When an isolated sheet of Cl4 Ga1 O1 Ta1 (space group C2) (number of layers: 1) is calculated with r²SCAN+rVV10, the formation enthalpy is -1.66 eV/atom.

When As4 Mg1 (space group P2₁/c) is calculated with PBEsol, the R at 589 nm is 43.34 %, the refractive index n (λ = 589 nm) is 4.327, the imaginary refractive index (589 nm) is 1.473, the refractive index n (λ = 193 nm) is 1.258 and the imaginary refractive index (193 nm) is 2.417.

We ran r2SCAN on Hf_Ti (6-fold site) in Ni4 Si4 Ti3 (space group C2/m) (1 of 9 replaced) and found that its lattice constant a is 7.310 Å, its lattice parameter b is 12.14 Å, its unit-cell parameter c is 3.707 Å, its average distance from the dopant site to its 6 nearest neighbors is 2.701 Å and its relative change in mean atomic volume is 0.767 %.

When Ga_Sn (next to 2 Si and 2 Sn) in Ge1 Si11 Sn2 (space group P1) (1 of 4 replaced) is calculated with r2SCAN, the lattice constant a is 3.869 Å, the lattice parameter b is 8.902 Å, the unit-cell parameter c is 9.718 Å, the average distance from the dopant site to its 4 nearest neighbors is 2.511 Å and the relative change in mean atomic volume is -1.618 %.

When the (0 1 0) surface of Cd1 Cu2 Ge1 S1 Se3 (space group Cm) (4.0 Å thick layer) is calculated with r2SCAN, the ionization energy is 5.78 eV.

When a neutral Al vacancy in Hf3Rh2NiInAl2 (space group Cm) (27-atom cell) is calculated with r2SCAN (remark: doubtful: the result may have an error that comes from the set-up or the analysis), the average outward movement of the atoms coordinating the defect site is -0.200 Å.

When the (100) surface of TiNbAu (space group P4/nmm) (8.3 Å film) is calculated with LDA (remark: doubtful: it includes the strain energy of another functional's geometry), the E_surf is 2.50 J/m².

We ran r2SCAN on Ga2 Li10 S7 Se1 (space group Pm) (distant pair) and found that its defect–defect interaction energy (negative if attractive) is -0.009 eV.

When Tm2Si2O7 (space group C2/m) is calculated with HSE06 (remark: not the ground state), the theoretical VBM–CBM gap is 5.72 eV.

When the (0 1 0) surface of Cu1 La2 Sn6 (space group Amm2) (6.7 Å thick layer) is calculated with PBEsol, the E_surf is 0.90 J/m².

When Sr_K (9-fold site) in Br3 In1 K1 (space group P3̄) (1 of 8 replaced) is calculated with PET-OMat-S+D3(BJ) (machine-learned potential), the substitutional energy is -1.51 eV.

We ran PBEsol on neutral V_Ge (next to 6 Pd, 2 Ti and 1 W) in Ge3 Pd3 Ti2 W1 (space group Amm2) (36-site supercell, all Δμ = 0 relative to the elemental phases) and found that its E_form is 1.60 eV.

We ran mBEEF on Si_As in As1 Ga3 In1 P3 (space group R3m) (1 of 4 replaced) (remark: doubtful: the moment doesn't fit the electron count, so bands are partly filled on this k-mesh) and found that its total spin moment per cell is 0.558 μ_B and its highest spin moment of any atom is 0.090 μ_B.

We ran PBEsol on Br_Cl in a sheet of Cl2 Co1 O8 (1 of 6 replaced) and found that its conduction band minimum below the vacuum level is 6.61 eV.

We ran HSEsol on the (1 1 0) surface of Mg5 O6 Zn1 (space group P4̄m2) (4.0 Å thick layer) and found that its theoretical VBM–CBM gap is 2.63 eV.

When Zr3Mn3Ge2Si (space group P-62m) is calculated with r2SCAN (remark: doubtful), the G_H is 83.95 GPa, the polycrystalline Young's modulus (Hill) is 205.2 GPa, the elastic stiffness coefficient c11 is 219.4 GPa, the elastic stiffness coefficient c12 is 57.89 GPa, the elastic stiffness coefficient c13 is 87.14 GPa and the elastic stiffness coefficient c33 is 206.1 GPa.